{"compound": "SnSi5C6", "space_group": "C2", "system": "at 5 GPa", "method": "GFN1-xTB (tight binding)", "orientationally averaged effective hole mass (harmonic average) [m0]": 0.798}
{"compound": "Ga2AlN3", "space_group": "Cmc21", "system": "-2.4% biaxial strain in the (001) plane", "method": "LDA", "orientationally averaged effective hole mass (harmonic average) [m0]": 0.598}